DFT results

LaPbAlNbO6 (P4_2/mmc) by r²SCAN → energy of formation -2.79 eV/atom
Bi2Sb4Se2Te7 (Cm) by PBE+D3(BJ) → energy of formation -0.18 eV/atom